{"compound": "adsorbate-free Ru (0001) facet", "system": "I atom (bonded to Hf, and to 3 Ru of the surface; one of 2 alike) of intact adsorbed HfI4, adsorption density 0.99 nm⁻²", "method": "PBEsol ΔSCF on r2SCAN+rVV10 geometries", "remark": "its lab check passed, but had no case like this; partly dissociated, with a bond stretched by over 18%", "binding energy Eb of the iodine 3d5/2 level with respect to the Fermi energy after calibration to one experimental line [eV]": 620.33}
{"compound": "low quartz (O₂Si)", "system": "Au at the Si position (Au_Si), net spin moment: 0 μB for charge -1, 1 μB for charge -2", "method": "HISS", "remark": "a lower electronic state was found; one vibration describes it poorly; such barriers missed their lab check, and real ones can be far lower", "electron capture barrier Eb (classical, CCD, initial charge state q = -1) [eV]": 0.02, "nonradiative electron capture barrier in the Marcus approximation, charge state -1 before capture [eV]": 0.00, "Marcus activation energy for hole capture by the defect in charge state -2 [eV]": 2.10}
{"compound": "O-deficient, Cr-doped monoclinic ZrO₂ (P21/c), 18.8% of cation sites holding Cr and 4.69% of O sites empty for charge neutrality", "system": "relaxed lattice parameters and positions (zero stress), one Zr₂₆Cr₆O₆₁ SQS, no configurational averaging", "method": "HSE", "remark": "not checked against measurements", "shortest pseudocubic lattice parameter [Å]": 5.117, "second-longest pseudocubic lattice parameter [Å]": 5.122, "long-axis lattice parameter of the pseudocubic cell [Å]": 5.282}
{"compound": "gas-phase reaction InCl2(NEtMe) → InCl2(NHMe) + C2H4", "method": "CCSD(T)//PBE0-D3(BJ)", "remark": "not checked against measurements", "ΔH_298K for the reaction [kJ/mol]": 79.2}
{"compound": "amorphous In-Ga-Zn oxide (In:Ga:Zn = 3:2:1)", "system": "O atom (bonded to 2 In and 2 Zn; 3.18 Å from the defect) at an O vacancy holding two H (charge +2; as one H on metal and a hydroxyl; the missing O was bonded to 2 In, 1 Ga and 1 Zn; nearest metals Ga at 1.9 Å, Zn at 2.4 Å, In at 2.7 Å, In at 3.0 Å and In at 3.7 Å)", "method": "LAK on r2SCAN geometries", "remark": "such values missed their lab check; a learned potential made the glass", "¹⁷O C_Q [MHz]": 1.67}
{"compound": "wurtzite ZnO containing 8.33 at.% cadmium relative to total cations", "system": "0 GPa, one Zn₄₄Cd₄O₄₈ quasirandom supercell, spatially uniform +P to −P switching through P6_3/mmc", "method": "DFT-LDA", "remark": "the same calculation in r2SCAN+rVV10 missed its lab check; real films switch at far lower fields", "intrinsic coercive field from the maximum slope of the switching path, forward [MV/cm]": 19.6, "intrinsic coercive field from the maximum slope of the switching path, backward [MV/cm]": 19.6}
{"compound": "a free-standing (101) film of 8 cation layers cut from polar orthorhombic (Pca21) ZrO2", "system": "polar axis c, with 3 H2O taken up on each face per 37 Å² cell", "method": "r2SCAN+rVV10", "remark": "not checked against measurements; it may have no barrier to the lower form; only metastable", "mean QTAIM charge of the cations in cation plane 1 from the surface at the positive end of the polarization [e]": 2.70, "mean QTAIM charge of the cations in cation plane 2 from the surface at the positive end of the polarization [e]": 2.67, "mean QTAIM charge of the cations in cation plane 3 from the surface at the positive end of the polarization [e]": 2.69, "mean QTAIM charge of the cations in cation plane 4 from the surface at the positive end of the polarization [e]": 2.68, "mean QTAIM charge of the cations in cation plane 5 from the surface at the positive end of the polarization [e]": 2.69, "mean QTAIM charge of the cations in cation plane 6 from the surface at the positive end of the polarization [e]": 2.68}
{"compound": "amorphous In-Ga-Zn-O (In:Ga:Zn = 2:2:1)", "system": "O atom (bonded to 1 In, 1 Ga and 2 Zn; 2.88 Å from the defect) at interstitial H (charge -1; as H on metal; nearest metals Ga at 1.8 Å, Zn at 1.9 Å, In at 2.0 Å, Ga at 3.3 Å and Zn at 3.7 Å)", "method": "r²SCAN", "remark": "not checked against measurements; a learned potential made the glass; usually not the lowest form at this charge; without the cell's charged background, about 0.2 eV higher per unit of positive charge; with the core hole its sign may differ", "initial-state O 1s core-level shift (CLS) from the mean O binding energy in the defect-free film [eV]": 0.05, "O 1s binding energy shift without final-state effects, relative to the same atom in the absence of the defect [eV]": 0.06}